PBEsol+D3 predicts that monoclinic Mg2Ge2P3As (#5) (remark: doubtful) has a CBM effective mass of 0.34 m_0.
r2SCAN meta-GGA gives CdZn6Te7 (R3m) a CBM effective mass of 0.11 m_0.
HSE06 hybrid DFT predicts that tetragonal BaLaAlO4 (#107) has a ΔE_f of -3.21 eV per atom.
HSEsol predicts that triclinic InC4O2F2 (#2) has a computed minimum direct energy gap of 2.116 eV.
r2SCAN meta-GGA gives monoclinic Ta2Re2S6TeSe (#8) a volume of 21.4 A^3/atom.
PET-OMat-S (machine-learned potential) gives rhombohedral Sc4RhCo2Zn (#166) a bulk elastic modulus of 104 GPa.
r2SCAN+rVV10 predicts that orthorhombic RuF2I2 (#65) (remark: not the ground state; doubtful: it relaxed to a cell whose proportions differ from the given one's by over 8%) has a magnetization M of 0.40 μB/atom.
HSE06 hybrid DFT gives SnWS2Se2 (P-3m1) a computed energy gap of 0.00 eV.
HSE06 hybrid DFT predicts that triclinic LaY5Sc2O12 (#1) (at 9 GPa) has a computed minimum direct energy gap of 6.337 eV and a median optical transition energy of 10.85 eV.
HSE06 hybrid DFT gives monoclinic NiCu6 (#12) (+1.5% uniaxial strain along [010], other dimensions held) a computed energy gap of 0.00 eV.
HSE06 hybrid DFT predicts that rhombohedral BaOsF6 (#148) has a volume of 15.1 A^3/atom.
GW (G₀W₀@HSE06) gives Ga3AlN3P (R3m) (-1.5% biaxial strain in the (0001) plane) a computed energy gap of 1.22 eV.
MACE-MPA-0 (machine-learned potential) predicts that rhombohedral SrZnAsH (#166) (remark: without LO-TO splitting) has a highest-frequency Γ mode without LO–TO splitting of 1228 cm-1.
DFT (PBEsol) gives trigonal TlHgSbBr6 (#149) a bulk elastic modulus of 16 GPa.
HSE06 hybrid DFT predicts that tetragonal MgSn2S2Se (#107) (on the lattice of MgPb2S2Se) has a computed minimum direct energy gap of 0.858 eV.
DFT (PBEsol) predicts that orthorhombic Mg3MnO4 (#65) (on the lattice of Mg3CuO4) has a magnetization M of 0.62 μB/atom.
DFT (PBEsol) predicts that tetragonal TlPbBr3 (#140) has a CBM effective mass of 0.21 m_0.
SevenNet-l3i5 (machine-learned potential) gives monoclinic SrMg2PbTe4 (#10) a ΔE_f of -0.92 eV per atom.
rev-vdW-DF2 predicts that orthorhombic In2O2ClBr (#25) has a ΔE_f of -1.49 eV per atom.
SevenNet-l3i5 (machine-learned potential) predicts that Ba4GeTeIBr (P2/m) has a volume of 43.6 A^3/atom.
DFT-LDA gives trigonal Fe2Ga (#164) a DOS within ~0.2 eV of E_F of 0.689 states/eV per atom, a Fermi-surface average of v_F of 3.948 10⁵ m/s, a spin polarisation in the vicinity of the Fermi level of -25.11 % and a maximum atom-resolved spin moment of 2.021 μ_B.
r2SCAN meta-GGA gives trigonal NbWCN (#156) (at 3 GPa) a lattice parameter a of 3.044 angstrom, a unit cell dimension c of 10.68 angstrom, a density of 11.73 g/cm3, an average nearest-neighbor distance of 2.167 angstrom, a distance from carbon to the closest atom in its first coordination shell of 2.089 angstrom and a longest C–neighbour distance in the first coordination sphere of 2.300 angstrom.
HSE06 hybrid DFT predicts that cubic strontium hexafluorogermanate (#225) has a computed energy gap of 8.68 eV.
SG4 gives Pt5CuSi (P4/mmm) a ΔE_f of -0.33 eV per atom.
r2SCAN meta-GGA gives tetragonal InSnSb (#107) a minimum optical phonon frequency ω_min at the Γ point (imaginary modes negative) of 42.21 cm-1.
DFT (PBEsol) gives Pb2HfTiO6 (Fm-3m) (remark: doubtful) a CBM effective mass of 0.76 m_0.
Stillinger-Weber (force field) predicts that orthorhombic HgCd2Te3 (#44) has a bulk elastic modulus of 42 GPa.
HSE06+D3(BJ) gives Ti4S2Se5Te (P3m1) (remark: doubtful: it includes the strain energy of another functional's geometry) a ΔE_f of -1.28 eV per atom.
r2SCAN meta-GGA predicts that trigonal Co8NiAg (#156) (+3% biaxial strain in the (11-20) plane, other dimensions held) has a DOS within ~0.2 eV of E_F of 0.620 states/eV per atom, a spin polarisation in the vicinity of the Fermi level of -58.32 % and a maximum atom-resolved spin moment of 1.887 μ_B.
DFT (PBEsol) gives hexagonal CdZn5 (#189) a volume of 15.3 A^3/atom.
DFT (PBEsol) predicts that rhombohedral Cu3TeSe3Br (#160) has a ΔE_f of -0.15 eV per atom.
r2SCAN meta-GGA gives orthorhombic Ta5Bi (#65) a ΔE_f of 0.15 eV per atom.